AlHI at Al-terminated ZrAl₃(110) (D0₂₃ phase) was studied in rev-vdW-DF2, where its shortest bond from adsorbate Al to surface Al equals 2.66 Å, its shortest bond from adsorbate Al to surface Zr equals 2.74 Å, its shortest bond from adsorbate H to surface Al equals 1.79 Å, its Al-H bond length within the adsorbate equals 1.77 Å and its Al-I bond length within the adsorbate equals 2.53 Å.

Within rev-vdW-DF2, Al(EtCp)Cl adsorbed on Al-terminated Ni2Al3(10-11) is found to have a shortest bond from adsorbate Al to surface Al of 2.64 Å, a shortest bond from adsorbate C to surface Al of 2.08 Å, a shortest bond from adsorbate Cl to surface Al of 2.38 Å, a longest C-C bond length within the adsorbate of 1.56 Å, a Al-C bond length within the adsorbate of 1.98 Å and a Al-Cl bond length within the adsorbate of 2.40 Å.

Within rev-vdW-DF2, AlClI adsorbed on Al-terminated NiAl(100) (remark: some starts fell apart, so it may be short-lived) is found to have a shortest bond from adsorbate Al to surface Al of 2.58 Å, a shortest bond from adsorbate I to surface Al of 2.71 Å, a Al-Cl bond length within the adsorbate of 2.13 Å and a Al-I bond length within the adsorbate of 2.84 Å.